First-principles data

4H-SiC, F atom occupying a C lattice site neighboring the Si vacancy, 4H polytype, charge -2, spin 1/2, on the hexagonal site of Si and the quasi-cubic site of C, about C1 symmetry, nucleus: C with 3 Si at 1.83 to 1.84 Å, with the most spin | DFT-HSE06 | A_iso(¹³C) 124 MHz | b(¹³C) (where A∥ = a + 2b) 61.2 MHz | Voronoi spin population of the atom 0.694 electrons | local s-channel spin population (PAW-sphere projection) 0.029 electrons | PAW-sphere p spin population of the atom 0.348 electrons